First-principles data

Q: What does CCSD(T)//ωB97X-D3(BJ) give for the gas-phase dissociative electron attachment e⁻ + Nb(NtBu)F → Nb(NtBu) + F⁻ (remark: not checked against measurements; some of this molecule's thresholds have a large triples correction)?
A: The thermodynamic threshold (T = 0 K) is 2.67 eV.

Task: estimate the r2SCAN+rVV10 result for Cl_Se adjacent to V_Se in the same Se plane, free-standing 2H-MoSe$_2$ single layer (remark: not checked against measurements).
Answer: defect formation energy in the neutral charge state, with chemical potentials set by Cl$_2$ gas and solid Se 3.00 eV

Q: What does DFT-HSE06 give for B on Si's site next to interstitial Li in alpha-quartz SiO2 in P3221 (in its lowest form at each charge) (remark: energies and stresses disagree on it; not checked against measurements)?
A: The relaxation volume for q = +1, E$_F$ at the VBM is 1.0 Å3 and the charge-state +1 relaxation volume, Fermi level pinned to the conduction band edge is 17.9 Å3.

Q: What does LAK on r2SCAN geometries give for InSb (F-43m) with Si on 1.56% of the In sites (2.3×10²⁰ cm⁻³) (periodic array of neutral dopants, at the undoped r2SCAN+rVV10 lattice, no spin-orbit coupling) (remark: the same calculation in HSE06 missed its lab check)?
A: The calculated ΔE$_g$ (undoped host, same electron density, jellium background) is -0.003 eV.

Task: estimate the RPBE//rev-vdW-DF2 result for the reaction AlH2(Cp)* → AlH(Cp)* + H* on Al/Cu-terminated η2-CuAl(001) (axes b < c < a) (remark: this method puts whole depositions too far uphill).
Answer: reaction energy with each species adsorbed separately 0.21 eV

Q: What does LAK on r2SCAN geometries give for a Ga atom (bonded to 4 O; 3.51 Å from the defect) at an O vacancy holding one H (charge +1; as H on metal; the missing O was bonded to 1 In, 2 Ga and 1 Zn; nearest metals Ga at 1.9 Å, In at 2.4 Å, Zn at 2.5 Å, Ga at 2.6 Å and Ga at 3.5 Å) in amorphous In-Ga-Zn oxide (In:Ga:Zn = 3:2:1) (remark: such values missed their lab check; a learned potential made the glass)?
A: The nuclear quadrupole coupling constant C_Q of ⁷¹Ga is 4.0 MHz.

Q: What does DFT-HSE06 give for the Fe$_\text{Y}$ defect in YAG (yttrium aluminium garnet) (remark: this method missed its lab check on levels)?
A: The emission linewidth at 300 K for electron capture by the 0 charge state is 0.70 eV.

Task: estimate the HSE06 on r2SCAN geometries result for an O atom (bonded to 2 In and 2 Zn; 2.99 Å from the defect) at an O vacancy holding one H (charge +1; as H on metal; the missing O was bonded to 2 Ga and 1 Zn; nearest metals Ga at 1.7 Å, Zn at 2.2 Å, Ga at 2.9 Å, Ga at 3.0 Å and Zn at 3.3 Å) in amorphous In-Ga-Zn oxide (In:Ga:Zn = 1:2:1) (remark: such values missed their lab check; a learned potential made the glass; includes a lasting rearrangement of the glass; the sign means little, as η is near 1).
Answer: oxygen-17 quadrupolar coupling C_Q 1.71 MHz

Q: What does DFT-HSE06 give for vacant P site near the interface of pseudomorphic In$_{0.5}$Ga$_{0.5}$As on InP(001) (8.2 Å into the InP from interface 1, at a site bonded to 4 In, Fermi level at the VBM of In0.5Ga0.5As, against black P) (remark: one site in one model; not checked against measurements)?
A: The defect formation energy in charge state +1 is 2.40 eV, the defect formation energy in charge state 0 is 3.08 eV and the defect formation energy in charge state -1 is 3.57 eV.

Task: estimate the DFT-HSE06 result for interstitial H in amorphous In-Sn oxide (In:Sn = 5:1) (mean over 10 sites with 2 In around the site) (remark: a learned potential made the glass; not checked against measurements; in r2SCAN it would probably ionise first at most sites; a larger cell would probably lower r2SCAN's barrier at some sites).
Answer: lowest single-jump barrier, M–H → M′–H, charge -1 0.78 eV

Q: What does TASK on r2SCAN geometries give for In$_2$O$_3$ (Ia-3) at a substitutional Se doping level of 1.9×10²¹/cm³ (4.17% of O positions) (neutral dopants in a periodic supercell, undoped r2SCAN lattice parameters, without SOC) (remark: not checked against measurements)?
A: The calculated lowest in-gap impurity band centre, E − E$_{VBM}$ is 0.21 eV, the calculated minimum energy of the lowest impurity band in the band gap, measured from the valence band maximum is 0.14 eV, the calculated E$_{IB}$,top − E$_{VBM}$ for the lowest in-gap impurity band is 0.27 eV, the occupancy of the lowest in-gap impurity band is 100 %, the share on Se of the lowest impurity band in the gap is 26 % and the weight on atoms neighboring Se of the lowest impurity band in the band gap is 8 %.

Q: What does RPBE give for Zr diffusion along the coincidence interface of Cu(001) with TiN(001) (13:9 coincidence cell, rotation angle 33.7°, TiN strained by 1.5% and 1.5%) (remark: the same calculation in r2SCAN missed its lab check; an idealized interface; may depend on the cell's width)?
A: The E$_m$(Zr_i) along [110], interstitial or interstitialcy is 1.89 eV and the E$_m$(Zr_i) along [$\bar{1}$10], interstitial or interstitialcy is 1.89 eV.

Task: estimate the DFT-HSE06 result for the F$_\text{N}$–P$_\text{N}$ pair in wurtzite gallium mononitride in P6$_3$mc (charge +1, spin 1/2, about C1 symmetry, nucleus: Ga with 2 N at 1.92 Å and 1 P at 2.23 Å, with the most spin) (remark: this charge is never the stable one; the isotropic part lacks core polarization).
Answer: gallium-69 contact hyperfine constant 1272 MHz and ⁶⁹Ga anisotropic hyperfine parameter b (A∥ = a + 2b) 83.1 MHz

Task: estimate the PBEsol ΔSCF on r2SCAN+rVV10 geometries result for a surface Ta atom (bonded to 10 Ta, and to F and Cl of the adsorbate; level with the adsorbate-free surface's top heavy atom; one of 2 alike) beside reacted ClF3 (split into Cl (on Ta) and 3 × F (on Ta)) on clean Ta(110) (at a coverage of 0.81/nm²) (remark: its lab check passed, but had no case like this; other products may be lower).
Answer: Ta 4f7/2 binding energy (referenced to the Fermi level, calibrated to one measured line) 22.24 eV and Ta 4f7/2 CLS relative to the substrate component 0.67 eV

Task: estimate the harmonic transition-state theory on RPBE//rev-vdW-DF2 result for the decomposition of surface-bound MoO$_2$I$_2$ to surface-bound MoOI$_2$ and O on Mo(321) with 5.4 coadsorbed Si atoms per nm² (simulation cell of 1.11 nm² in the surface plane) (remark: it may split as it lands; may be too fast, as any rise to the separated fragments isn't counted).
Answer: log10 of the forward rate constant in s⁻¹ at 200 °C 8.8, log10 of the forward rate constant in s⁻¹ at 300 °C 9.5 and log10 of the forward rate constant in s⁻¹ at 400 °C 10.0

Task: estimate the DFT-PBEsol result for the Se$_\text{Si}$–v$_\text{Si}$ pair in 3C-carborundum in F$\bar{4}$3m (in the energetically most favorable arrangement on its migration route) (remark: not checked against measurements).
Answer: lowest principal value of the elastic dipole tensor for q = +1, E$_F$ = E$_{VBM}$ (positive = expansive) -25.7 eV, second-largest principal value of the elastic dipole tensor P$_{ij}$ at q = +1 with the Fermi level at the valence band edge (positive sign for expansion) -2.9 eV and most positive principal value of the elastic dipole tensor for charge state +1, Fermi level pinned at the VBM (positive for an expansive defect) 4.0 eV

Q: What does PBEsol on rescaled r2SCAN geometries give for S trapped at a vacancy of Al in NbAl3 in I4/mmm (the lowest of the inequivalent Al sites) (remark: not checked against measurements)?
A: The log₁₀ c$_v$ for 50% S trapping at 100 °C (c$_v$ in vacancies per host atom) is -59.0, the log₁₀ c$_v$ for 50% S trapping at 400 °C (c$_v$ in vacancies per host atom) is -33.2 and the log₁₀ c$_v$ for 50% S trapping at 800 °C (c$_v$ in vacancies per host atom) is -21.3.

Task: estimate the DFT-r2SCAN result for a freestanding [2$\bar{1}$$\bar{1}$0]-oriented nanowire, 0.47 nm in diameter, of Cu$_2$Al$_3$ in P$\bar{3}$m1 (5 atoms/cell, cell formula Al$_3$Cu$_2$).
Answer: N$_{broken}$/N$_{bulk}$ for bonds no longer than 3 Å in the ideal cut 50 % and fraction of atoms with CN < CN_bulk in the ideal bulk-truncated structure 100 %

Task: estimate the r2SCAN on HSE06 geometries result for Os on Sn's site in rutile SnO2 in P42/mnm (charge +3, spin 1/2, about D2h symmetry, nucleus: O with 3 Sn at 2.04 to 2.12 Å, 3.76 Å from the atom with the most spin, mean of 4 alike).
Answer: electric quadrupole interaction constant eQV_zz/h of O-17 6.84 MHz and spin density integrated over the atom's Voronoi cell 0.021 electrons

Q: What does HSE06 on r2SCAN geometries give for an O atom (neighbours Ga at 1.88 Å (which has 4 O), Ga at 1.88 Å (5 O), In at 2.20 Å (5 O); 2.26 Å from the defect) at an O vacancy (charge +2; the missing O was bonded to 2 In and 2 Ga; nearest metals In at 2.0 Å, Ga at 2.3 Å, Ga at 2.4 Å, In at 2.5 Å and In at 3.5 Å) in amorphous indium gallium oxide with an atomic In:Ga ratio of 1:2 (remark: such values missed their lab check; a learned potential made the glass)?
A: The oxygen-17 quadrupolar coupling C_Q is 3.13 MHz and the electric-field-gradient (EFG) asymmetry η is 0.57.

Q: What does binary-encounter-Bethe (BEB) theory on G0W0 levels//ωB97X-D3(BJ) give for gaseous HfF3(NH2) (name: amidotrifluorohafnium) (remark: not checked against measurements)?
A: The total electron impact ionisation cross-section at 12 eV is 0.123 Å², the total electron impact ionisation cross-section at 15 eV is 0.467 Å², the total electron impact ionisation cross-section at 20 eV is 2.28 Å², the total electron impact ionisation cross-section at 30 eV is 5.28 Å², the total electron impact ionisation cross-section at 50 eV is 8.29 Å² and the total electron impact ionisation cross-section at 70 eV is 9.49 Å².

Q: What does PBEsol at r2SCAN's lattice give for Si on B's site next to interstitial H in cubic BAs in F-43m (charge 0, C3v symmetry, local vibrational mode: the 3rd highest of 4, mostly of atoms other than the defect's H, 2-fold degenerate, in a phonon gap) (remark: its lab check passed, but had no case like this)?
A: The vibrational wavenumber in the harmonic approximation using a cell with 64 sites and a single k point is 500 cm⁻¹.

Task: estimate the harmonic transition-state theory on r2SCAN+rVV10//rev-vdW-DF2 result for CH$_3$CH$_2$OH* decomposition to CH$_3$CHOH* and H* on the (111) face of rhodium carrying 1.9 acetylacetonate groups per square nanometer (1.57 nm² cell, acac: acetylacetonate) (remark: the same calculation in rev-vdW-DF2 missed its lab check on clean surfaces' barriers; any barrier to entering the layer is left out; the slab's lower magnetic state isn't used).
Answer: base-10 logarithm of the reaction probability per incident gas molecule at 300 °C, if not blocked by the layer -1.7

Task: estimate the ωB97X-D3(BJ) result for the transition state of the gas-phase protolysis Sc(Me-amd)Cp2 + CH3OH → Sc(CH3O)Cp2 + HMe-amd (singlet path; HMe-amd: N,N'-dimethylacetamidine, Me-amd: N,N'-dimethylacetamidinate).
Answer: length of the developing hydrogen–nitrogen bond 1.69 Å and Mayer bond order of the forming H-N bond 0.07